| crystal | space group | case | functional | calculated widest gap in the density of states around EF [eV] | calculated highest occupied to lowest unoccupied eigenvalue gap [eV] |
|---|---|---|---|---|---|
| monoclinic YInAl6N8 | Pm | Sn(Al) (site 2 of 6), 1/12 substitution | r2SCAN | 1.655 | 0.000 |